First-principles data

formula	symmetry	system	lab value	functional	remark	result
HfZrTi2Ge4Si4	C2	-1.2% uniaxial strain along [100]	-	CHGNet 0.3.0 (machine-learned potential)	-	strain energy 0.899 meV/atom; uniaxial stress σ (positive in tension) -1.516 GPa
monoclinic CsH2PO4	P2_1/m	+1.5% biaxial strain in the (001) plane, other dimensions held	-	HSE06@PBE	-	calculated band-gap energy 6.73 eV
wurtzite MgO	P6_3mc	+1.5% biaxial strain in the (0001) plane	unstrained MgO (Fm-3m): band gap 7.83 eV	GW (G0W0 from PBE)	-	calculated lowest direct bandgap 5.371 eV
ordered Sn0.25Si0.75	P3m1	+0.8% uniaxial strain along [11-20]	-	GFN1-xTB (tight binding)	-	strain energy 0.414 meV/atom; uniaxial stress σ (positive in tension) 0.697 GPa
NbWSe5	Pmn21	at 2.5 GPa	-	DFT (PBE)	-	mean density of states in a window of roughly ±0.4 eV centred on EF 0.366 states/eV per atom
LuBiSc2O6	P4/mmm	on the lattice of LuBiAl2O6	-	DFT-LDA	doubtful	hole conductivity effective mass (directional harmonic mean) 0.781 m_0
ordered Ta0.5Nb0.5Mo	P2/m	-	-	PET-MAD-S 1.6 (machine-learned potential)	-	G_VRH 64.59 GPa; Hill-averaged Young's modulus 170.1 GPa; Poisson's ratio (Hill) 0.316; polycrystalline longitudinal sound velocity 4.567 km s⁻¹; vt (polycrystal) 2.367 km s⁻¹; θD from the mean sound velocity 308.2 K
BaCrSb2	I4/mmm	+2.4% uniaxial strain along [100]	-	DFT (PBE)	-	mean density of states in a window of roughly ±0.2 eV centred on EF 0.787 states/eV per atom; maximum atom-resolved spin moment 3.295 μ_B; strain energy 2.061 meV/atom; uniaxial stress σ (positive in tension) 0.959 GPa